r²SCAN run on (2×1)-reconstructed silicon (100) surface with one chlorine atom bonded to each dimer atom, one impact of a neutral 15 eV Ar atom, incident along the normal, aimed at a point 0.1 Å from the middle of the widest gap between the top atoms, on a line that passes 1.90 Å from Si 1.2 Å below the top and 0.15 Å from Si 2.5 Å below the top, slab at 0 K, at the moment of the greatest force on the projectile (remark: not checked against measurements; one trajectory, not a mean) finished: potential energy referenced to the undisturbed surface and a distant projectile = 9.37 eV
r²SCAN run on pristine tungsten (100) surface, one impact of a neutral 15 eV He atom, incident along the normal, on a line that passes 0.35 Å from W 1.5 Å below the top and 1.87 Å from W 3.1 Å below the top, slab at 0 K, at the moment of the greatest force on the projectile (remark: not checked against measurements; one trajectory, not a mean) finished: potential energy referenced to the undisturbed surface and a distant projectile = 13.19 eV